Computed values

Crystal; Space group; System; Theory; Result
Y4Bi3Te (yttrium bismuth telluride); I4/mmm; -; r2SCAN, from the Fermi surface; mean plasma frequency 3.32 eV
Pb2Sn2As3 (lead tin arsenide); R-3m; -; rev-vdW-DF2; calculated band gap 0.00 eV
β-InSe; P63/mmc; (0001) surface; r2SCAN+rVV10; surface energy 0.13 J/m²
CsSO3F; P21/c; -; r2SCAN+rVV10; formation energy -2.04 eV per atom